Computed values

r²SCAN+rVV10 on r²SCAN geometries run on H-passivated Ge(110) (one H per top-layer Ge), recoil ejection of H from the surface, 1.36 nm² slab at 0 K, outermost H launched along the outward normal, 1 bond to substrate Ge (remark: the same calculation in r2SCAN missed its lab check on differences between elements' cohesive energies) finished: energy cost of removing a neutral hydrogen atom with all atomic positions fixed = 3.16 eV
r²SCAN+rVV10 on r²SCAN geometries run on HCl-modified H:Si(100)-(2×1) (5.1 added HCl/nm², originally one H per dimer atom), recoil ejection of Cl from the surface, 1.18 nm² slab at 0 K, outermost Cl launched along the outward normal, 1 bond to substrate Si (remark: the same calculation in r2SCAN missed its lab check on differences between elements' cohesive energies) finished: energy cost of removing a neutral chlorine atom with all atomic positions fixed = 4.56 eV
RPBE on r²SCAN geometries run on rearranged form of amorphous HfO2 with F, then modified (added HF: 1.7 per nm²), recoil ejection of HfF from the surface, outward normal recoil direction for the entire HfF unit, held by 4 Hf-F and 1 Hf-O bonds to the surface, Hf 1.84 Å below the uppermost atom, 1.19 nm² slab at 0 K (remark: not checked against measurements; a learned potential made the glass) finished: energy to remove a neutral HfF fragment to infinity without any relaxation = 17.70 eV
PBEsol on r²SCAN geometries run on H-modified Mo(110) (7.2 H nm⁻² added to the bare surface), recoil ejection of Mo from the surface, out-of-plane outward kick to Mo, surface bonds 10 Mo-Mo and 2 Mo-H, 1.11 Å below the highest atom, 0.84 nm² cell, T 0 K (remark: the same calculation in r2SCAN missed its lab check on differences between elements' cohesive energies) finished: energy cost of removing a neutral molybdenum atom with all atomic positions fixed = 9.27 eV